Simulation summary

Within rSCAN, thallium-site zinc (Zn_Tl) in Li2MgTl (Fm-3m) (25% Zn) (remark: doubtful) is found to have a density of states within about 0.4 eV of the Fermi energy of 0.334 states/eV per atom.
Within r²SCAN+SOC, zirconium-site scandium (Sc_Zr) in ZrOs2 (P63/mmc) (1 in 12) is found to have a density of states within about 0.4 eV of the Fermi energy of 0.843 states/eV per atom.
Within PW91, SrCo2P2 (I4/mmm) is found to have a density of states within about 0.4 eV of the Fermi energy of 0.681 states/eV per atom, a near-EF spin polarization of 19.20 % and a maximum site-projected spin moment of 0.355 Bohr magnetons.
Within GFN1-xTB (tight binding), Ta substituting for Nb in NbMoS4 (Cm) (25% Ta) is found to have a density of states within about 0.4 eV of the Fermi energy of 0.541 states/eV per atom.
A neutral silicon vacancy defect (Vac_Si) in ordered Pt2Ge0.5Si0.5 (C2/m) (24-atom cell) was studied in DFT (PBE), where its density of states within about 0.4 eV of the Fermi energy equals 0.352 states/eV per atom.
Within DFT (r2SCAN), a 2D sheet of WVSe2S2 (remark: doubtful) is found to have a density of states within about 0.4 eV of the Fermi energy of 0.452 states/eV per atom.
Within DFT (PBE), a neutral cobalt-on-boron antisite (Co_B) (site 2 of 2) in FeCoB2 (Pmn21) (32-atom cell) is found to have a density of states within about 0.4 eV of the Fermi energy of 0.717 states/eV per atom, a near-EF spin polarization of -39.12 %, a total spin magnetic moment of the cell of 12.31 Bohr magnetons and a maximum site-projected spin moment of 1.551 Bohr magnetons.
A neutral tantalum-on-aluminum antisite (Ta_Al) (site 2 of 5) in TaWAl10 (P312) (36-atom cell) was studied in MS2, where its density of states within about 0.4 eV of the Fermi energy equals 0.240 states/eV per atom.
Sr2TiNbO6 (Fm-3m) was studied in DFT (PBEsol), where its density of states within about 0.4 eV of the Fermi energy equals 0.199 states/eV per atom.
The neutral oxygen interstitial (O_i) in ordered Sn0.5Ge0.25Si0.25 (P3m1) (32-atom cell) was studied in DFT (r2SCAN), where its density of states within about 0.4 eV of the Fermi energy equals 0.099 states/eV per atom.
Within DFT (PBEsol), Al4HfZrC5 (R3m) is found to have a density of states within about 0.4 eV of the Fermi energy of 0.158 states/eV per atom.
Within DFT (LDA), Br substituting for Se (next to 3 Ta) in TaWSe2Te2 (P3m1) (under +2% of biaxial strain in the (0001) plane, 1 in 8) is found to have a density of states within about 0.4 eV of the Fermi energy of 0.272 states/eV per atom.